DFT results

H–Si–Si(O)(O)–OCH3 dimers at −0.5% strain was studied in Quantum ESPRESSO (PBE, equivalent core), where its 2p core-level shift (CLS) of the left silicon atom equals 0.44 eV and its Si 2p chemical shift for the right-hand atom equals 3.03 eV.
the H$_3$C–Si–O–Si(O)–CH$_3$ surface dimer under +1.5% strain was studied in VASP (PBE, initial state), where its 2p core-level shift (CLS) of the left silicon atom equals 0.39 eV and its Si 2p chemical shift for the right-hand atom equals 0.46 eV.
H3C–Si–O–Si(CH2)–OH dimers was studied in Quantum ESPRESSO (PBE, equivalent core), where its 2p core-level shift (CLS) of the left silicon atom equals 1.36 eV and its Si 2p chemical shift for the right-hand atom equals 1.81 eV.
Within Quantum ESPRESSO (PBE, equivalent core), the Si dimer terminated by H on the left atom and F on the right at a strain of +1% is found to have a 2p core-level shift (CLS) of the left silicon atom of 0.13 eV and a Si 2p chemical shift for the right-hand atom of 1.05 eV.
the Si–Si dimer with its dangling bonds capped by –Cl (left) and –CH$_3$ (right) under an applied strain of +1.5% was studied in Quantum ESPRESSO (PBE, equivalent core), where its 2p core-level shift (CLS) of the left silicon atom equals 0.70 eV and its Si 2p chemical shift for the right-hand atom equals 0.22 eV.
the dimerized H$_3$C–Si(NH)–Si–Cl surface strained by +1.5% was studied in Quantum ESPRESSO (PBE, equivalent core), where its 2p core-level shift (CLS) of the left silicon atom equals 0.41 eV and its Si 2p chemical shift for the right-hand atom equals 0.58 eV.
Within VASP (PBE, initial state), the HO–Si–O–Si(O)–CH$_3$ surface dimer under +1.5% strain is found to have a 2p core-level shift (CLS) of the left silicon atom of 0.66 eV and a Si 2p chemical shift for the right-hand atom of 0.52 eV.
Within VASP (PBE, initial state), the +1.5%-strained surface terminated by HO–Si–CH$_2$–Si(O)–CH$_3$ dimers is found to have a 2p core-level shift (CLS) of the left silicon atom of 0.10 eV and a Si 2p chemical shift for the right-hand atom of 0.16 eV.
the dimer with NH bridging HO–Si(O)(O) and Si(O)–CH$_3$ at an applied strain of +0.5% was studied in VASP (PBE, half hole), where its 2p core-level shift (CLS) of the left silicon atom equals 3.02 eV and its Si 2p chemical shift for the right-hand atom equals 1.43 eV.
Within Quantum ESPRESSO (PBE, equivalent core), the HS–Si–O–Si(NH)–OH surface dimer under +0.5% strain is found to have a 2p core-level shift (CLS) of the left silicon atom of 1.58 eV and a Si 2p chemical shift for the right-hand atom of 1.87 eV.
Within VASP (PBE, initial state), F–Si–Si(O)–H surface dimer (ε = −1%) is found to have a 2p core-level shift (CLS) of the left silicon atom of 0.56 eV and a Si 2p chemical shift for the right-hand atom of 0.20 eV.
Within r2SCAN ΔSCF with a full core hole, the +1.5% strained H$_3$C-Si-CH$_2$-Si-H dimer structure is found to have a 2p core-level shift (CLS) of the left silicon atom of 0.62 eV and a Si 2p chemical shift for the right-hand atom of 0.39 eV.
Within Quantum ESPRESSO (PBE, equivalent core), the H–Si(O)–Si–Cl dimer at a strain of +1.5% is found to have a 2p core-level shift (CLS) of the left silicon atom of 0.48 eV and a Si 2p chemical shift for the right-hand atom of 0.56 eV.